Calculated properties

Formula, Case, Theory, Remark, Energy of the unreacted molecule adjacent to the bond vs. the isolated molecule and guest-free glass [eV]
bond-switching model of amorphous SiO2 at normal density, "reaction Si-O + NH3 → Si-NH2 + H-O of one molecule with one Si-O bond, one site chosen for a low-lying TS, d(Si–O) = 1.63 Å, ∠Si–O–Si = 133°, 4 O on the attacked Si, 2 Si on the leaving O", r²SCAN+rVV10, not checked against measurements; the glass is a bond-switching model; other bonds change too, -0.57
hydrogenated amorphous SiC with 42 atomic percent hydrogen (simulated as Si40C44H60), "reaction Si-CH3 + HF → Si-F + CH4 of one molecule with one Si-CH3 bond, one representative site: d(Si–C) = 1.88 Å, attacked Si neighbors 4 C, leaving C neighbors 3 H + 1 Si, ∠Si–C–X = 106°, 108°, 120° from this bond", r²SCAN+rVV10, not checked against measurements; the glass is a bond-switching model, -0.37
amorphous SiCN:H dielectric whose H atomic fraction is 39% (represented by Si36N22C28H54), "reaction Si-C + HBr → Si-Br + H-C of one molecule with one Si-C bond, for one 1.92 Å Si–C bond selected for low transition-state energy, attacked Si coordinated by 2 N and 2 C, leaving C by 1 H and 3 Si, at 93°, 102° and 146° to the breaking bond", rev-vdW-DF2 on r²SCAN+rVV10 geometries, not checked against measurements; the glass is a bond-switching model, -0.54
"B/P co-doped amorphous silica (3 B and 2 P per 14 Si, Si28B6P4O75 supercell)", "reaction B-O + NH3 → B-NH2 + H-O of one molecule with one B-O bond, for cleavage of one typical 1.37 Å bond between the B under attack (bound to 3 O) and the departing O (bound to 1 B and 1 Si, bond angle 138°)", rev-vdW-DF2 on r²SCAN+rVV10 geometries, not checked against measurements; the glass is a bond-switching model, -0.65
organosilica glass (SiCOH) with Si:CH3 = 3:2 (model composition Si27C18O45H54), "reaction Si-CH3 + H2S → Si-SH + CH4 of one molecule with one Si-CH3 bond, for one 1.83 Å Si–C bond selected for low transition-state energy, attacked Si coordinated by 3 O and 1 C, leaving C by 3 H and 1 Si, at 111°, 111° and 111° to the breaking bond", r²SCAN on r²SCAN+rVV10 geometries, not checked against measurements; the glass is a bond-switching model, 0.08